DFT results

Calculations on Si substituting for As (site 1 of 2) in Na2LiGaAs2 in Cmce (1 in 8) with DFT-PBE (remark: doubtful: the moment doesn't fit the electron count, so bands are partly filled on this k-mesh) yield a net spin moment of the cell of 0.677 μB and a largest spin moment on one atom of 0.094 μB. Calculations on a neutral Ge vacancy in GeSiC2 in R3m (28-atom cell) with DFT (LDA) (remark: doubtful: the moment doesn't fit the electron count, so bands are partly filled on this k-mesh) yield a net spin moment of the cell of 1.734 μB and a largest spin moment on one atom of 0.440 μB. Calculations on ordered Mg0.5Zn0.5Se in P3m1 with DFT-PBE yield a lattice constant a of 4.143 Å, a lattice constant c of 6.785 Å, a density of 4.077 g/cm³, a mean distance to the nearest neighbour of 2.510 Å and a shortest distance between two atoms of 2.482 Å. Calculations on C substituting for N (site 2 of 4) in GeSi2N4 in Cc (1 in 16) with HSE06@PBE yield a theoretical gap between filled and empty levels of 2.229 eV, a net spin moment of the cell of 1 μB and a largest spin moment on one atom of 0.220 μB. With DFT-PBE, we obtain for the (110) surface of NbP in I41md (3.5 Å film) a surface energy of 2.07 J/m2. With SevenNet-0 (machine-learned potential), we obtain for neutral interstitial Ga in gallium phosphide (GaP) in R-3m (in the gallium-rich limit, using a cell of 28 atoms) a formation energy of 1.32 eV. Calculations on indium gallium aluminum antimonide (InGa2AlSb4) in Cm with optB88-vdW yield a theoretical band gap of 0.00 eV. Calculations on a (100)-oriented film of WGeSi (ca. 8 Å thick, outermost germanium exchanged for carbon) with DFT-PBEsol yield a work function of 4.78 eV. With PBE+rVV10L, we obtain for MoW3STe7 in Pm a density of states within about 0.4 eV of the Fermi level of 0.317 states/eV per atom. Calculations on TaNbW2 in C2/c with DFT-PBE yield a volume of 17.0 Å³/atom. With DFT-r2SCAN, we obtain for a neutral Cd-site vacancy (site 6 of 6) in Cd3SSe2 in Cm (36 atoms per supercell, pure elements as reference) a formation energy of 4.12 eV. With PET-MAD-S 1.6 (machine-learned potential), we obtain for the (010) surface of Ge2Sc2Se2Te3 in Cm (11.4 Å film) a surface energy of 0.16 J/m2. With r2SCAN+rVV10, we obtain for a neutral H interstitial in ordered WS1.5Se0.5 in P3m1 (24-atom simulation cell) a theoretical widest gap near the Fermi level of 0.691 eV and a theoretical gap between filled and empty levels of 0.000 eV. With SevenNet-l3i5 (machine-learned potential), we obtain for a neutral As vacancy in Ga3Al2As2Sb3 in Cm (30-atom cell, from the pure elements) a formation energy of 2.52 eV. With DFT (LDA), we obtain for a (001)-oriented film of strontium vanadium oxide (Sr2VO4) (ca. 13 Å thick, outermost strontium exchanged for calcium) a net magnetic moment of 0.10 μB/atom. With PET-OMAD-S+D3(BJ) (machine-learned potential), we obtain for SiSeS in Ima2 a volume of 23.6 Å³/atom.